First-principles data

Mo5WV2 (space group I4/mmm, No. 139) by DFT-r2SCAN => mean atoms-in-molecules (AIM) basin volume for V 10.8 Å3, mean atoms-in-molecules (AIM) basin volume for W 17.0 Å3, mean atoms-in-molecules (AIM) basin volume for Mo 16.4 Å3
AgMgBa3 (space group Cmcm, No. 63) by DFT-r2SCAN => mean atoms-in-molecules (AIM) basin volume for Ba 41.2 Å3, mean atoms-in-molecules (AIM) basin volume for Mg 46.4 Å3, mean atoms-in-molecules (AIM) basin volume for Ag 47.4 Å3
SnInPd4Sc2 (space group R-3m, No. 166) by DFT-r2SCAN => mean atoms-in-molecules (AIM) basin volume for Sc 10.5 Å3, mean atoms-in-molecules (AIM) basin volume for Pd 20.4 Å3, mean atoms-in-molecules (AIM) basin volume for In 17.8 Å3, mean atoms-in-molecules (AIM) basin volume for Sn 19.3 Å3
CuUSb2 (space group P21/m, No. 11) by DFT-r2SCAN => mean atoms-in-molecules (AIM) basin volume for U 22.6 Å3, mean atoms-in-molecules (AIM) basin volume for Cu 14.6 Å3, mean atoms-in-molecules (AIM) basin volume for Sb 28.2 Å3
Cu2IBr (space group I-42d, No. 122) by r2SCAN+rVV10 => mean atoms-in-molecules (AIM) basin volume for Cu 15.9 Å3, mean atoms-in-molecules (AIM) basin volume for I 36.4 Å3, mean atoms-in-molecules (AIM) basin volume for Br 29.5 Å3
C11H7NO6 (space group P-1, No. 2) by r2SCAN+rVV10 => mean atoms-in-molecules (AIM) basin volume for C 8.9 Å3, mean atoms-in-molecules (AIM) basin volume for H 6.0 Å3, mean atoms-in-molecules (AIM) basin volume for O 15.5 Å3, mean atoms-in-molecules (AIM) basin volume for N 7.1 Å3
PaTlNaCl6 (space group P-31c, No. 163) by r2SCAN+rVV10 => mean atoms-in-molecules (AIM) basin volume for Na 9.1 Å3, mean atoms-in-molecules (AIM) basin volume for Tl 32.7 Å3, mean atoms-in-molecules (AIM) basin volume for Pa 19.7 Å3, mean atoms-in-molecules (AIM) basin volume for Cl 35.8 Å3
MgBi2O5 (space group Pbca, No. 61) by DFT-r2SCAN => mean atoms-in-molecules (AIM) basin volume for Bi 16.3 Å3, mean atoms-in-molecules (AIM) basin volume for Mg 5.1 Å3, mean atoms-in-molecules (AIM) basin volume for O 14.8 Å3
CeHO (space group R-3m) by DFT-r2SCAN => mean atoms-in-molecules (AIM) basin volume for Ce 19.0 Å3, mean atoms-in-molecules (AIM) basin volume for O 14.9 Å3, mean atoms-in-molecules (AIM) basin volume for H 10.8 Å3
NbTa2Ti2B6 (space group Cmmm, No. 65) by DFT-r2SCAN => mean atoms-in-molecules (AIM) basin volume for Ti 9.1 Å3, mean atoms-in-molecules (AIM) basin volume for Ta 13.8 Å3, mean atoms-in-molecules (AIM) basin volume for Nb 11.4 Å3, mean atoms-in-molecules (AIM) basin volume for B 9.5 Å3
InNbRu2 (space group Fm-3m, No. 225) by DFT-r2SCAN => mean atoms-in-molecules (AIM) basin volume for Ru 18.0 Å3, mean atoms-in-molecules (AIM) basin volume for Nb 13.1 Å3, mean atoms-in-molecules (AIM) basin volume for In 14.7 Å3
Eu2GeS4 (space group P21/m, No. 11) by DFT-r2SCAN => mean atoms-in-molecules (AIM) basin volume for Eu 20.4 Å3, mean atoms-in-molecules (AIM) basin volume for Ge 12.1 Å3, mean atoms-in-molecules (AIM) basin volume for S 29.4 Å3
C4H6S3 (space group P21/c, No. 14) by r2SCAN+rVV10 => mean atoms-in-molecules (AIM) basin volume for C 9.4 Å3, mean atoms-in-molecules (AIM) basin volume for H 6.1 Å3, mean atoms-in-molecules (AIM) basin volume for S 26.8 Å3
Ga4In2Ba3 (space group P3m1, No. 156) by DFT-r2SCAN => mean atoms-in-molecules (AIM) basin volume for Ba 30.6 Å3, mean atoms-in-molecules (AIM) basin volume for In 34.7 Å3, mean atoms-in-molecules (AIM) basin volume for Ga 30.6 Å3
NaTlS2O7 (space group P-1) by DFT-r2SCAN => mean atoms-in-molecules (AIM) basin volume for Na 8.7 Å3, mean atoms-in-molecules (AIM) basin volume for Tl 29.3 Å3, mean atoms-in-molecules (AIM) basin volume for S 3.8 Å3, mean atoms-in-molecules (AIM) basin volume for O 16.5 Å3
C4H5F2NO2 (space group P21/c) by r2SCAN+rVV10 => mean atoms-in-molecules (AIM) basin volume for C 5.8 Å3, mean atoms-in-molecules (AIM) basin volume for H 4.9 Å3, mean atoms-in-molecules (AIM) basin volume for O 14.7 Å3, mean atoms-in-molecules (AIM) basin volume for N 13.9 Å3, mean atoms-in-molecules (AIM) basin volume for F 14.9 Å3
SnNiCu2 (space group Pmmn, No. 59) by DFT-r2SCAN => mean atoms-in-molecules (AIM) basin volume for Cu 12.2 Å3, mean atoms-in-molecules (AIM) basin volume for Ni 12.6 Å3, mean atoms-in-molecules (AIM) basin volume for Sn 16.7 Å3
Ag5In2 (space group C2/c) by DFT-r2SCAN => mean atoms-in-molecules (AIM) basin volume for Ag 18.5 Å3, mean atoms-in-molecules (AIM) basin volume for In 19.7 Å3
NbTe3 (space group P21/m, No. 11) by r2SCAN+rVV10 => mean atoms-in-molecules (AIM) basin volume for Nb 15.1 Å3, mean atoms-in-molecules (AIM) basin volume for Te 31.7 Å3
SrLa4Cr5O15 (space group C2/m) by r2SCAN+U => mean atoms-in-molecules (AIM) basin volume for Sr 15.5 Å3, mean atoms-in-molecules (AIM) basin volume for La 17.3 Å3, mean atoms-in-molecules (AIM) basin volume for Cr 6.9 Å3, mean atoms-in-molecules (AIM) basin volume for O 11.3 Å3
Pt4Lu3 (space group R-3, No. 148) by DFT-r2SCAN => mean atoms-in-molecules (AIM) basin volume for Lu 13.3 Å3, mean atoms-in-molecules (AIM) basin volume for Pt 23.8 Å3
Cu2La2Ba4O9 (space group P-4n2, No. 118) by r2SCAN+U => mean atoms-in-molecules (AIM) basin volume for Ba 24.1 Å3, mean atoms-in-molecules (AIM) basin volume for La 18.1 Å3, mean atoms-in-molecules (AIM) basin volume for Cu 10.4 Å3, mean atoms-in-molecules (AIM) basin volume for O 14.4 Å3
Rh2Ni3Nb3 (space group Pmmm, No. 47) by DFT-r2SCAN => mean atoms-in-molecules (AIM) basin volume for Nb 13.3 Å3, mean atoms-in-molecules (AIM) basin volume for Ni 12.5 Å3, mean atoms-in-molecules (AIM) basin volume for Rh 17.0 Å3
RuSrO3 (space group Cmmm, No. 65) by DFT-r2SCAN => mean atoms-in-molecules (AIM) basin volume for Sr 15.6 Å3, mean atoms-in-molecules (AIM) basin volume for Ru 10.2 Å3, mean atoms-in-molecules (AIM) basin volume for O 11.5 Å3
Sr5TlI5 (space group C2/m, No. 12) by r2SCAN+rVV10 => mean atoms-in-molecules (AIM) basin volume for Tl 67.1 Å3, mean atoms-in-molecules (AIM) basin volume for Sr 22.5 Å3, mean atoms-in-molecules (AIM) basin volume for I 56.2 Å3
Zn5Pt2Sr5 (space group C2/m, No. 12) by DFT-r2SCAN => mean atoms-in-molecules (AIM) basin volume for Sr 21.5 Å3, mean atoms-in-molecules (AIM) basin volume for Pt 32.5 Å3, mean atoms-in-molecules (AIM) basin volume for Zn 31.0 Å3
Zn3Gd (space group Cmcm, No. 63) by DFT-r2SCAN => mean atoms-in-molecules (AIM) basin volume for Gd 18.5 Å3, mean atoms-in-molecules (AIM) basin volume for Zn 18.2 Å3
Sc2Ru3Ga3 (space group Pmmm) by DFT-r2SCAN => mean atoms-in-molecules (AIM) basin volume for Sc 9.6 Å3, mean atoms-in-molecules (AIM) basin volume for Ru 19.3 Å3, mean atoms-in-molecules (AIM) basin volume for Ga 15.1 Å3
Ni2Au3Zn4 (space group C2/m) by DFT-r2SCAN => mean atoms-in-molecules (AIM) basin volume for Ni 12.3 Å3, mean atoms-in-molecules (AIM) basin volume for Au 19.0 Å3, mean atoms-in-molecules (AIM) basin volume for Zn 11.4 Å3
MoAlBa2O6 (space group I4/mmm, No. 139) by r2SCAN+U => mean atoms-in-molecules (AIM) basin volume for Ba 19.8 Å3, mean atoms-in-molecules (AIM) basin volume for Al 3.4 Å3, mean atoms-in-molecules (AIM) basin volume for Mo 9.3 Å3, mean atoms-in-molecules (AIM) basin volume for O 12.2 Å3
hP6-WB2 by DFT-r2SCAN => mean atoms-in-molecules (AIM) basin volume for W 12.9 Å3, mean atoms-in-molecules (AIM) basin volume for B 7.8 Å3
MgHgSe2 (space group P3m1) by r2SCAN+rVV10 => mean atoms-in-molecules (AIM) basin volume for Mg 7.0 Å3, mean atoms-in-molecules (AIM) basin volume for Hg 26.6 Å3, mean atoms-in-molecules (AIM) basin volume for Se 38.3 Å3